## glassy InGaZnO₄, Ga atom (bonded to 4 O; 3.93 Å from the defect) at an O vacancy holding one H (charge -1; as H on metal; the missing O was bonded to 1 In and 2 Zn; nearest metals Zn at 1.9 Å, In at 2.2 Å, Zn at 2.4 Å, Ga at 3.0 Å and Zn at 3.5 Å)
r2SCAN meta-GGA results
remark: such values missed their lab check; a learned potential made the glass; metals trap two of the electrons, and in HSE06 such forms are almost never as stable as charge +1; the sign means little, as η is near 1
quadrupole coupling C_Q of ⁷¹Ga: -7.2 MHz
field-gradient asymmetry η: 0.94